Calculated properties

crystal, symmetry, theory, remark, result
GaAlAs2, P3m1, DFT (PBE), -, theoretical density 4.327 g cm⁻³; average nearest-neighbor distance ⟨dNN⟩ 2.483 Å; length of lattice vector a 4.049 Å; c-axis lattice parameter 19.99 Å; average As-site bond length (4 nearest neighbors) 2.486 Å
ScSb3SeTe5, Cm, PET-OMAD-S (machine-learned potential), doubtful: it includes the strain energy of another functional's geometry, E_f -0.37 eV atom⁻¹